Simulation summary

We ran HSE06 on interstitial Rh in monoclinic HfO₂ (charge 0, spin 1/2, about C1 symmetry, nucleus: Hf with 7 O at 2.13 to 2.26 Å and 1 Rh at 2.46 Å, 2.46 Å from the atom with the most spin) (remark: hardly checked against measurements for such a metal; this charge is never the stable one; the isotropic part lacks core polarization) and found that its Hf-177 isotropic HFCC is -16.5 MHz and its ¹⁷⁷Hf anisotropic hyperfine parameter b (A∥ = a + 2b) is -1.10 MHz.